Calculated properties

According to DFT (PBEsol), the band of the bend of OH bonded to Si (mixed with the Si-O stretch of OH bonded to Si; motion of the slab's own bonds; the 2nd highest in wavenumber of 3 such; one mode per cell) at the reacting site before the step O-H* + (O)2Hf(C5H5)(NMe2)* → (O)3Hf(C5H5)* + HNMe2 (earlier: HfCp(NMe2)3 binds at O-H and loses NMe2 as HNMe2, then the grafted group loses NMe2 as HNMe2 to another O-H) on OH-terminated amorphous SiO2 (4.1 OH nm⁻²) (1.5 nm² cell) (remark: such values missed their lab check in r2SCAN+rVV10; one small patch, and a learned potential made the glass) has a harmonic wavenumber of 1067 cm-1.